Calculated properties

- ZnSe, Au_Zn, in its lowest form at each charge: HSE06 (remark: not checked against measurements) elastic dipole P at charge -1, Fermi level at the valence band maximum, with Pij = P δij (positive for expansion of the host) 2.2 eV
- zinc-blende GaP in F-43m, Rh on Ga's site, in its lowest form at each charge: DD-r²SCAN (remark: the spin is unsure; not checked against measurements) elastic dipole P at charge -1, Fermi level at the valence band maximum, with Pij = P δij (positive for expansion of the host) -1.2 eV